Simulation summary

Measurements on unstrained NbC (NaCl type, Fm-3m) find a band gap of 0 eV (a metal, no gap). At the DFT (LDA) level, rock-salt niobium monocarbide (+1.6% biaxial strain in the (001) plane) shows a computed bandgap energy of 0.0 eV.
According to HSE06@PBE, orthorhombic In3GaP3As [Imm2, no. 44] (Imm2 order with 42% unlike pairs) has a computed bandgap energy of 0.8 eV.
In the lab, SiO2 (amorphous, fused silica) shows a band gap of 8.9 eV. At the HSE06@PBE level, monoclinic SiO2 (silica) [C2/c, no. 15] shows a computed bandgap energy of 7.5 eV.
At the DFT-PBEsol level, Sr2AlNbO6 [P4/mmm] (on the lattice of Sr2ScNbO6) shows a computed bandgap energy of 0.7 eV.